Calculated properties

We ran transition-state theory on ωB97M-V//r2SCAN+rVV10 with a CCSD(T) cluster correction on the ligand transfer O* + COF2 → O-COF* + F*, which hands F to a top Si atom (originally bonded to 4 O) on amorphous SiO₂ with 1.4 free OH per nm² (surface area of 1.45 nm² per cell) (remark: not checked against measurements; one patch of a glass that a learned potential made; the site is in a strained three-membered ring; the surface is metastable, as it has a lower form) and found that its log10 of the rate per empty site in s⁻¹ for gas-phase reactant at 1 Torr crossing the barrier at 150 °C is -13.2, its log10 of the rate per empty site in s⁻¹ for gas-phase reactant at 1 Torr crossing the barrier at 250 °C is -10.5, its log10 of the rate per empty site in s⁻¹ for gas-phase reactant at 1 Torr crossing the barrier at 350 °C is -8.6, its base-10 logarithm of the forward rate constant in s⁻¹ at 150 °C, with the adsorbed state as the initial state is -6.2, its base-10 logarithm of the forward rate constant in s⁻¹ at 250 °C, with the adsorbed state as the initial state is -2.9 and its base-10 logarithm of the forward rate constant in s⁻¹ at 350 °C, with the adsorbed state as the initial state is -0.6.
When the etch step (*Si)(*SiH)2Si(OCH3) + H2O(g) → (*Si)(*SiH)Si(OCH3)(OH) + *SiH2 (H2O breaking the Si-Si chain bond) on H-Si(110) surface with each top Si atom singly terminated (simulation cell of 1.25 nm²) is calculated with transition-state theory on RPBE//r2SCAN+rVV10 (remark: r2SCAN+rVV10 missed its lab check on barriers), the log10 reaction rate (s⁻¹ per free site, from gas, 1 Torr, 25 °C) is -35.8, the log10 reaction rate (s⁻¹ per free site, from gas, 1 Torr, 250 °C) is -19.5 and the log10 reaction rate (s⁻¹ per free site, from gas, 1 Torr, 600 °C) is -10.7.
We ran transition-state theory on RPBE//r2SCAN+rVV10 on the etch step (*Ge)(*GeH)2Ge• + C2F6(g) → (*Ge)(*GeH)2GeF + CF3(CF2)(g) (the dangling bond taking F from C2F6) on H-Ge(110) surface with each top Ge atom singly terminated (simulation cell of 1.36 nm²) (remark: r2SCAN+rVV10 missed its lab check on barriers; semilocal DFT tends to lower or remove radicals' barriers) and found that its log10 reaction rate (s⁻¹ per free site, from gas, 1 Torr, 25 °C) is -19.8, its log10 reaction rate (s⁻¹ per free site, from gas, 1 Torr, 250 °C) is -10.3 and its log10 reaction rate (s⁻¹ per free site, from gas, 1 Torr, 600 °C) is -5.0.